Calculated properties

With r2SCAN meta-GGA, we obtain for amorphous Co-Hf (15 at.% Hf, balance Co) (remark: a learned potential made the glass) a harmonic heat capacity (100 K) of 0.194 J/(g K), a harmonic heat capacity (150 K) of 0.251 J/(g K), a harmonic heat capacity (200 K) of 0.279 J/(g K), a harmonic heat capacity (250 K) of 0.294 J/(g K), a harmonic heat capacity (300 K) of 0.302 J/(g K) and a harmonic heat capacity (400 K) of 0.311 J/(g K).

Calculations on amorphous Ge3Se7 with r²SCAN+rVV10 (remark: a learned potential made the glass) yield a harmonic heat capacity (500 K) of 0.316 J/(g K) and a harmonic heat capacity (600 K) of 0.319 J/(g K).

With r²SCAN+rVV10, we obtain for amorphous lead aluminum lanthanum tellurium oxide (Pb0.19Al0.15La0.15Te0.51O1.66) (remark: a learned potential made the glass) a harmonic heat capacity (100 K) of 0.174 J/(g K), a harmonic heat capacity (150 K) of 0.234 J/(g K), a harmonic heat capacity (200 K) of 0.278 J/(g K), a harmonic heat capacity (250 K) of 0.311 J/(g K), a harmonic heat capacity (300 K) of 0.335 J/(g K) and a harmonic heat capacity (400 K) of 0.367 J/(g K).

With r²SCAN+rVV10, we obtain for amorphous Ti42Bi33Nb25 oxide (remark: a learned potential made the glass) a harmonic heat capacity (500 K) of 0.459 J/(g K) and a harmonic heat capacity (600 K) of 0.474 J/(g K).

With r²SCAN+rVV10, we obtain for amorphous Se-As (21 at.% As, balance Se) (remark: a learned potential made the glass) a harmonic heat capacity (100 K) of 0.228 J/(g K), a harmonic heat capacity (150 K) of 0.268 J/(g K), a harmonic heat capacity (200 K) of 0.288 J/(g K), a harmonic heat capacity (250 K) of 0.298 J/(g K), a harmonic heat capacity (300 K) of 0.304 J/(g K) and a harmonic heat capacity (400 K) of 0.311 J/(g K).

Calculations on amorphous Fe-Co-Nb-Zr (17 at.% Co, 13 at.% Nb and 5 at.% Zr, balance Fe) with r2SCAN meta-GGA (remark: a learned potential made the glass; some cells are partly ordered) yield a harmonic heat capacity (500 K) of 0.386 J/(g K) and a harmonic heat capacity (600 K) of 0.389 J/(g K).

With r²SCAN+rVV10, we obtain for amorphous Hf-Si-Al-O (cation ratio Hf:Si:Al = 76:17:7) (remark: a learned potential made the glass) a harmonic heat capacity (100 K) of 0.126 J/(g K), a harmonic heat capacity (150 K) of 0.189 J/(g K), a harmonic heat capacity (200 K) of 0.239 J/(g K), a harmonic heat capacity (250 K) of 0.278 J/(g K), a harmonic heat capacity (300 K) of 0.307 J/(g K) and a harmonic heat capacity (400 K) of 0.347 J/(g K).

With r²SCAN+rVV10, we obtain for amorphous SiN1.222 (ρ = 3.016 g/cm³) (remark: a learned potential made the glass) a harmonic heat capacity (100 K) of 0.157 J/(g K), a harmonic heat capacity (150 K) of 0.311 J/(g K), a harmonic heat capacity (200 K) of 0.457 J/(g K), a harmonic heat capacity (250 K) of 0.585 J/(g K), a harmonic heat capacity (300 K) of 0.693 J/(g K) and a harmonic heat capacity (400 K) of 0.853 J/(g K).